Computed values

Calculations on a surface Mo atom (bonded to H and 10 Mo; level with the adsorbate-free surface's top heavy atom; one of 2 alike) beside the adsorbed product of the step BH3 → BH2* + H* on adsorbate-free Mo (110) facet (coverage 0.89 per nm²) with RPBE ΔSCF on r2SCAN+rVV10 geometries (remark: its lab check passed, but had no case like this; the product may have lower forms) yield a Mo 3d5/2 core-level binding energy (CLBE, Fermi-level reference, aligned to one measured peak) of 227.71 eV and a molybdenum 3d5/2 core-electron binding energy shift (ΔCEBE) from the same level in the substrate of -0.19 eV.